Calculated properties

Q: What does ωB97M-V/SMD//B3LYP-D4 give for Si-N bond scission by aqueous HF in Si(OH)3-NHSiH3 (a model cluster for Si3N4) (with 4 extra explicit water molecules and 1 M etchant, via an associative route) (remark: this method missed its lab check)?
A: The E_elec(RC) rel. to isolated reactants is -41.9 kJ mol⁻¹, the E_el(TS1, Si-F formation) − E_el(separated reactants) is -27.3 kJ mol⁻¹, the electronic energy of INT (adduct) relative to infinitely separated reactants is -90.6 kJ mol⁻¹, the electronic energy of TS2 (Si-N bond cleavage) relative to the separated reactants is -66.9 kJ mol⁻¹ and the electronic energy of the post-reactive complex measured from the reactants at infinite separation is -96.9 kJ mol⁻¹.

Q: What does ωB97M-V/SMD//B3LYP-D4 give for the H3PO4-aided breaking of the Ge-H bond of GeH3-H by H2O under aqueous conditions (with 3 extra water molecules treated explicitly, 1 mol L⁻¹ etchant, direct pathway involving no adduct) (remark: this method missed its lab check)?
A: The E_elec(RC) rel. to isolated reactants is -15.9 kJ mol⁻¹, the ΔE_el of the TS relative to the separated reactants, concerted Ge-O formation, Ge-H breaking and 2 H transfers is 113.0 kJ mol⁻¹ and the electronic energy of the post-reactive complex measured from the reactants at infinite separation is -5.0 kJ mol⁻¹.

Q: What does ωB97M-V/SMD//B3LYP-D4 give for H3PO4-mediated Si–N bond scission in the SiCN model cluster Si(OH)3-N(CH3)SiH3 in water (with 3 extra explicit water molecules and 1 M etchant, via an associative route) (remark: this method missed its lab check)?
A: The E_elec(RC) rel. to isolated reactants is -62.3 kJ mol⁻¹, the E_el(TS1, Si-O formation) − E_el(separated reactants) is -48.6 kJ mol⁻¹, the electronic energy of INT (adduct) relative to infinitely separated reactants is -81.1 kJ mol⁻¹ and the electronic energy of the post-reactive complex measured from the reactants at infinite separation is -130.9 kJ mol⁻¹.

Q: What does ωB97M-V/SMD//B3LYP-D4 give for aqueous-phase scission of the hafnium–oxygen bond in Hf(OH)2F-OHf(OH)3 (a molecular model for HfO2) by H2O2 (whose oxygen–oxygen bond stays intact) (explicit solvation by 3 further H2O, 1 mol dm⁻³ etchant, mechanism in which the metal first coordinates the new ligand) (remark: this method missed its lab check; includes the metal's uptake of water; the metal may hold too few waters; forms with a further bridge, which can be much lower, were left out)?
A: The E_elec(RC) rel. to isolated reactants is -165.8 kJ mol⁻¹, the E_el(TS1, Hf-O formation) − E_el(separated reactants) is -159.5 kJ mol⁻¹, the electronic energy ΔE of intermediate 1 (bond unbroken, new ligand other than H₂O on the metal centre) with respect to the free reactants is -172.0 kJ mol⁻¹, the ΔE_elec of the H-transfer transition state TS2 vs. separated reactants is -172.6 kJ mol⁻¹ and the ΔE(TS3, H transfer) relative to isolated reactants is -173.0 kJ mol⁻¹.

Task: estimate the ωB97M-V/SMD//B3LYP-D4 result for HCl-mediated In–N bond scission in the InN model cluster In(NH2)2(NH3)-NHIn(NH2)2(NH3) in water (3 extra explicit H2O, [preassociated etchant] = 1 M, via initial coordination of the entering group to the metal) (remark: this method missed its lab check; includes the metal's uptake of water; the metal may hold too few waters; forms with a further bridge, which can be much lower, were left out).
Answer: E_elec(RC) rel. to isolated reactants -373.6 kJ mol⁻¹, E_el(TS1, In-Cl formation) − E_el(separated reactants) -352.5 kJ mol⁻¹, INT electronic energy vs. separated reactants (non-water ligand added to metal, target bond unbroken) -355.5 kJ mol⁻¹, electronic energy of TS2 (In-N bond cleavage) relative to the separated reactants -303.2 kJ mol⁻¹ and electronic energy of the post-reactive complex measured from the reactants at infinite separation -325.9 kJ mol⁻¹

Q: What does ωB97M-V/SMD//B3LYP-D4 give for the breaking of the Si-N bond in a cluster model of SiCN, SiF3-NHCH3, on reaction with OH⁻ in the aqueous phase (with 3 extra explicit water molecules and 1 M etchant, via an associative route) (remark: this method missed its lab check)?
A: The E_elec(RC) rel. to isolated reactants is -22.1 kJ mol⁻¹, the E_el(TS1, Si-O formation) − E_el(separated reactants) is -24.7 kJ mol⁻¹, the relative electronic energy of the first intermediate (adduct, separated reactants = 0) is -53.7 kJ mol⁻¹, the electronic energy of the second transition state (2 hydrogen transfers) with respect to the isolated reactants is -52.3 kJ mol⁻¹, the electronic energy of the adduct intermediate IM2 with respect to the separated reactants is -150.0 kJ mol⁻¹ and the E(TS3) − E(separated reactants) for the step with 3 H transfers is -91.9 kJ mol⁻¹.

Task: estimate the ωB97M-V/SMD//B3LYP-D4 result for the aqueous cleavage of the Si-O bond of Si(OH)3-OB(OH)2 (a cluster model of borosilicate glass) by HO2⁻ (keeping its O-O bond) (with 3 extra explicit water molecules and 1 M etchant, via an associative route) (remark: this method missed its lab check).
Answer: E_elec(RC) rel. to isolated reactants -90.8 kJ mol⁻¹, E_el(TS1, Si-O formation) − E_el(separated reactants) -58.4 kJ mol⁻¹, electronic energy of INT (adduct) relative to infinitely separated reactants -81.5 kJ mol⁻¹, electronic energy of the second transition state (Si–O bond breaking with hydrogen transfer) with respect to the isolated reactants -37.0 kJ mol⁻¹ and electronic energy of the post-reactive complex measured from the reactants at infinite separation -69.7 kJ mol⁻¹

Task: estimate the ωB97M-V/SMD//B3LYP-D4 result for the reaction of the F⁻ anion with the silicon nitride model compound Si(NH2)3-NH2 to break the Si–N bond under aqueous conditions (with 6 extra explicit water molecules and 1 M etchant, via an associative route) (remark: this method missed its lab check).
Answer: E_elec(RC) rel. to isolated reactants -45.4 kJ mol⁻¹, E_el(TS1, Si-F formation) − E_el(separated reactants) -21.7 kJ mol⁻¹, relative electronic energy of the first intermediate (adduct, separated reactants = 0) -34.4 kJ mol⁻¹, ΔE_elec of the H-transfer transition state TS2 vs. separated reactants -21.5 kJ mol⁻¹, electronic energy of the adduct intermediate IM2 with respect to the separated reactants -48.2 kJ mol⁻¹ and relative electronic energy of TS3 (Si-N scission, separated reactants set to zero) -14.1 kJ mol⁻¹

Q: What does ωB97M-V/SMD//B3LYP-D4 give for the aqueous cleavage of the Si-H bond of Si(OSiH3)(SiH3)2-H (a cluster model of silicon's native oxide) by HF with H3O⁺ (3 further explicit waters, etchant at 1 mol/L, its parts already together, associative path) (remark: this method missed its lab check)?
A: The E_elec(RC) rel. to isolated reactants is -30.2 kJ mol⁻¹, the electronic energy change from the isolated reactants to the first TS (silicon–fluorine bond formation and 2 hydrogen transfers) is -1.4 kJ mol⁻¹, the relative electronic energy of the first intermediate (adduct, separated reactants = 0) is -22.7 kJ mol⁻¹, the ΔE_elec of the H-transfer transition state TS2 vs. separated reactants is -1.1 kJ mol⁻¹, the electronic energy of the adduct intermediate IM2 with respect to the separated reactants is -7.8 kJ mol⁻¹ and the electronic energy of the third transition state relative to the separated reactants (Si-H breaks and H transfer) is 17.7 kJ/mol.

Q: What does ωB97M-V/SMD//B3LYP-D4 give for the aqueous cleavage of the Si-P bond of SiF3-PH2 (a cluster model of phosphorus-doped silicon) by HF2⁻ (3 further explicit waters, etchant at 1 mol/L, associative path) (remark: this method missed its lab check)?
A: The E_elec(RC) rel. to isolated reactants is -16.7 kJ mol⁻¹, the relative electronic energy of the first intermediate (adduct, separated reactants = 0) is -82.8 kJ mol⁻¹, the electronic energy of the second transition state relative to the separated reactants, Si-F forms and H transfer is -59.7 kJ mol⁻¹, the electronic energy of the adduct intermediate IM2 with respect to the separated reactants is -87.0 kJ mol⁻¹, the E(TS3) − E(separated reactants) for the step with 2 H transfers is -71.6 kJ mol⁻¹ and the electronic energy of adduct INT3 minus the sum of the electronic energies of the isolated reactants is -158.6 kJ mol⁻¹.

Task: estimate the ωB97M-V/SMD//B3LYP-D4 result for HBr-mediated Al–As bond scission in the AlAs model cluster Al(OH)2(H2O)-AsH2 in water (1 M pre-complexed etchant, +3 explicit H2O, direct reaction, no adduct formed) (remark: this method missed its lab check; includes the metal's uptake of water; the metal may hold too few waters).
Answer: E_elec(RC) rel. to isolated reactants -94.5 kJ mol⁻¹, hydrogen-transfer TS1 electronic energy relative to separated reactants -27.2 kJ mol⁻¹, electronic energy of the intermediate relative to the separated reactants (with the bond whole and no new group other than water on the metal) -124.3 kJ/mol, electronic energy of the second transition state relative to the separated reactants (Al-Br forms and Al-As breaks) -87.7 kJ/mol and electronic energy of the post-reactive complex measured from the reactants at infinite separation -127.0 kJ mol⁻¹

Task: estimate the ωB97M-V/SMD//B3LYP-D4 result for aqueous hydrolysis, with H3PO4 assisting, of the Si-O bond joining Si(CH2Cl)(CH3)2 and OSiH3 in a silylated-oxide or low-k-film cluster model (with 3 extra water molecules treated explicitly, 1 mol L⁻¹ etchant, direct pathway involving no adduct) (remark: this method missed its lab check).
Answer: E_elec(RC) rel. to isolated reactants -37.5 kJ mol⁻¹, electronic energy of the transition state relative to the separated reactants (Si-O forms, Si-O breaks and 4 H transfers) 49.4 kJ/mol and electronic energy of the post-reactive complex measured from the reactants at infinite separation -22.3 kJ mol⁻¹

Task: estimate the ωB97M-V/SMD//B3LYP-D4 result for the aqueous cleavage of the Si-N bond of Si(NHSiH3)2(NH2)-NHSiH3 (a cluster model of silicon nitride) by water (helped by NH3) (3 further explicit waters, etchant at 1 mol/L, associative path) (remark: this method missed its lab check).
Answer: E_elec(RC) rel. to isolated reactants -42.4 kJ mol⁻¹, electronic energy of the first transition state (Si–O bond formation with hydrogen transfer) with respect to the isolated reactants -5.2 kJ mol⁻¹, relative electronic energy of the first intermediate (adduct, separated reactants = 0) -18.1 kJ mol⁻¹, ΔE_elec of the H-transfer transition state TS2 vs. separated reactants -3.5 kJ mol⁻¹, electronic energy of the adduct intermediate IM2 with respect to the separated reactants -71.2 kJ mol⁻¹ and ΔE(TS3, H transfer) relative to isolated reactants -7.3 kJ mol⁻¹

Q: What does ωB97M-V/SMD//B3LYP-D4 give for aqueous F⁻-induced Si–Si bond cleavage in SiH3–SiH3, a cluster model for silicon (etchant at 1 mol/L, no additional explicit waters, associative path) (remark: this method missed its lab check; with so few waters the separated reactants lie too high, so the etchant seems too reactive)?
A: The E_elec(RC) rel. to isolated reactants is -1.9 kJ mol⁻¹, the E_el(TS1, Si-F formation) − E_el(separated reactants) is -0.5 kJ mol⁻¹, the electronic energy of INT (adduct) relative to infinitely separated reactants is -51.1 kJ mol⁻¹ and the electronic energy of the post-reactive complex measured from the reactants at infinite separation is -13.4 kJ mol⁻¹.

Task: estimate the ωB97M-V/SMD//B3LYP-D4 result for the Si–Si cleavage step in silicon wet etching by aqueous OH⁻ with N(CH3)4⁺ (cluster model SiH(SiH3)F-SiH3) (reactants plus 3 explicit H2O, preformed etchant complex conc. 1 M, associative mechanism) (remark: this method missed its lab check).
Answer: E_elec(RC) rel. to isolated reactants -21.1 kJ mol⁻¹, electronic energy of INT (adduct) relative to infinitely separated reactants -92.4 kJ mol⁻¹, electronic energy of the second transition state relative to the separated reactants, Si-Si breaks and H transfer -58.9 kJ mol⁻¹ and electronic energy of the post-reactive complex measured from the reactants at infinite separation -176.0 kJ mol⁻¹

Q: What does ωB97M-V/SMD//B3LYP-D4 give for the aqueous cleavage of the Si-N bond of Si(NH2)2(OH)-NHSiH3 (a cluster model of silicon nitride) by OH⁻ (4 further explicit waters, etchant at 1 mol/L, associative path) (remark: this method missed its lab check)?
A: The E_elec(RC) rel. to isolated reactants is -72.1 kJ mol⁻¹, the E_el(TS1, Si-O formation) − E_el(separated reactants) is -14.2 kJ mol⁻¹, the relative electronic energy of the first intermediate (adduct, separated reactants = 0) is -66.7 kJ mol⁻¹, the ΔE_elec of the H-transfer transition state TS2 vs. separated reactants is -44.3 kJ mol⁻¹, the electronic energy of the adduct intermediate IM2 with respect to the separated reactants is -76.9 kJ mol⁻¹ and the ΔE(TS3, H transfer) relative to isolated reactants is -24.5 kJ mol⁻¹.

Q: What does ωB97M-V/SMD//B3LYP-D4 give for the cleavage of the Si–H bond in Si(SiH3)3-H (Si cluster model) by aqueous OH⁻ (with 6 extra explicit water molecules and 1 M etchant, via an associative route) (remark: this method missed its lab check)?
A: The E_elec(RC) rel. to isolated reactants is -19.5 kJ mol⁻¹, the E_el(TS1, Si-O formation) − E_el(separated reactants) is -9.1 kJ mol⁻¹, the electronic energy of INT (adduct) relative to infinitely separated reactants is -22.0 kJ mol⁻¹, the electronic energy of TS2 (Si–H bond cleavage and H transfer) relative to separated reactants is 36.0 kJ mol⁻¹ and the electronic energy of the post-reactive complex measured from the reactants at infinite separation is -81.6 kJ mol⁻¹.

Task: estimate the ωB97M-V/SMD//B3LYP-D4 result for the aqueous cleavage of the Ge-Si bond of GeH2(SiH3)-SiH3 (a cluster model of SiGe) by OH⁻ (no further explicit waters, etchant at 1 mol/L, direct path with no adduct) (remark: this method missed its lab check; with so few waters the separated reactants lie too high, so the etchant seems too reactive).
Answer: E_elec(RC) rel. to isolated reactants -8.0 kJ mol⁻¹, ΔE_el(INT, bond cleaved, new group on the central atom) vs. separated reactants 22.1 kJ mol⁻¹, ΔE_elec of the H-transfer transition state TS2 vs. separated reactants 59.5 kJ mol⁻¹ and electronic energy of the post-reactive complex measured from the reactants at infinite separation -9.0 kJ mol⁻¹

Q: What does ωB97M-V/SMD//B3LYP-D4 give for the aqueous cleavage of the Ge-O bond of Ge(OH)3-OGe(OH)3 (a cluster model of GeO2) by acid hydrolysis with H3O⁺ (6 further explicit waters, etchant at 1 mol/L, associative path) (remark: this method missed its lab check; probably too high, as the hydronium must stay beside the bond)?
A: The E_elec(RC) rel. to isolated reactants is -65.4 kJ mol⁻¹, the E_el(TS1, Ge-O formation) − E_el(separated reactants) is -46.3 kJ mol⁻¹, the relative electronic energy of the first intermediate (adduct, separated reactants = 0) is -55.9 kJ mol⁻¹, the ΔE_elec of the H-transfer transition state TS2 vs. separated reactants is -35.6 kJ mol⁻¹, the electronic energy of the adduct intermediate IM2 with respect to the separated reactants is -37.7 kJ mol⁻¹ and the ΔE(TS3, H transfer) relative to isolated reactants is -29.4 kJ mol⁻¹.

Q: What does ωB97M-V/SMD//B3LYP-D4 give for the aqueous cleavage of the Si-O bond of Si(OH)F2-OSiH3 (a cluster model of SiO2) by H3PO4 (6 further explicit waters, etchant at 1 mol/L, associative path) (remark: this method missed its lab check)?
A: The E_elec(RC) rel. to isolated reactants is -46.7 kJ mol⁻¹, the E_el(TS1, Si-O formation) − E_el(separated reactants) is -36.9 kJ mol⁻¹, the relative electronic energy of the first intermediate (adduct, separated reactants = 0) is -55.5 kJ mol⁻¹, the ΔE_elec of the H-transfer transition state TS2 vs. separated reactants is -15.6 kJ mol⁻¹, the electronic energy of the adduct intermediate IM2 with respect to the separated reactants is -15.9 kJ mol⁻¹ and the relative electronic energy of TS3 (Si-O scission, separated reactants set to zero) is -21.1 kJ mol⁻¹.

Task: estimate the ωB97M-V/SMD//B3LYP-D4 result for the aqueous reaction in which H2O2 combined with HF oxidizes the silicon–silicon bond of SiF3-SiH3 (a molecular model of silicon) (stepwise oxidation by 1 molar preassociated etchant with 3 added explicit waters) (remark: this method missed its lab check).
Answer: E_elec(RC) rel. to isolated reactants -22.5 kJ mol⁻¹, electronic energy change from the isolated reactants to the first TS (silicon–oxygen bond formation and 2 hydrogen transfers) -9.5 kJ mol⁻¹, electronic energy of INT (adduct) relative to infinitely separated reactants -19.9 kJ mol⁻¹, electronic energy of the second transition state relative to the separated reactants (2 Si-O bonds form, Si-Si breaks, O-O breaks and H transfer) 14.4 kJ/mol and electronic energy of the post-reactive complex measured from the reactants at infinite separation -618.2 kJ mol⁻¹

Task: estimate the ωB97M-V/SMD//B3LYP-D4 result for NH3-mediated hydrolytic cleavage of the Si–Si bond of the silicon model cluster Si(SiH3)2F-SiH3 in water (with 3 extra explicit water molecules and 1 M etchant, via an associative route) (remark: this method missed its lab check).
Answer: E_elec(RC) rel. to isolated reactants -43.2 kJ mol⁻¹, electronic energy of the first transition state (Si–O bond formation with hydrogen transfer) with respect to the isolated reactants -27.9 kJ mol⁻¹, relative electronic energy of the first intermediate (adduct, separated reactants = 0) -51.3 kJ mol⁻¹, ΔE_el(TS2, Si–Si cleavage) vs. separated reactants -21.2 kJ mol⁻¹, ΔE_elec of INT2 (bond broken, new group on the center) vs. separated reactants -20.8 kJ mol⁻¹ and ΔE(TS3, H transfer) relative to isolated reactants -6.5 kJ mol⁻¹

Task: estimate the ωB97M-V/SMD//B3LYP-D4 result for Ti–N bond scission in TiF3-NHTi(OH)3 (oxidized Ti nitride surface cluster) by aqueous H2O2 with retention of the O–O bond (explicit solvation by 3 further H2O, 1 mol dm⁻³ etchant, mechanism in which the metal first coordinates the new ligand) (remark: this method missed its lab check; includes the metal's uptake of water; the metal may hold too few waters; forms with a further bridge, which can be much lower, were left out).
Answer: E_elec(RC) rel. to isolated reactants -166.8 kJ mol⁻¹, E_el(TS1, Ti-O formation) − E_el(separated reactants) -135.6 kJ mol⁻¹, electronic energy ΔE of intermediate 1 (bond unbroken, new ligand other than H₂O on the metal centre) with respect to the free reactants -153.2 kJ mol⁻¹, ΔE_elec of the H-transfer transition state TS2 vs. separated reactants -147.3 kJ mol⁻¹, electronic energy, with respect to the isolated reactants, of the second intermediate with the bond unbroken and a new group other than H2O bound to the metal centre -169.4 kJ mol⁻¹ and ΔE(TS3, H transfer) relative to isolated reactants -160.7 kJ mol⁻¹

Q: What does ωB97M-V/SMD//B3LYP-D4 give for the aqueous oxidation of the Si-Si bond of SiHF2-SiH3 (a cluster model of silicon) by ClO⁻ (3 further explicit waters, etchant at 1 mol/L, multistep oxidation) (remark: this method missed its lab check)?
A: The E_elec(RC) rel. to isolated reactants is -36.4 kJ mol⁻¹, the relative electronic energy of the first intermediate (adduct, separated reactants = 0) is -52.7 kJ mol⁻¹, the electronic energy of the adduct intermediate IM2 with respect to the separated reactants is -88.3 kJ mol⁻¹, the electronic energy of the third transition state relative to the separated reactants (Si-O forms, Si-Si breaks and O-Cl breaks) is -61.3 kJ/mol and the electronic energy of the post-reactive complex measured from the reactants at infinite separation is -588.9 kJ mol⁻¹.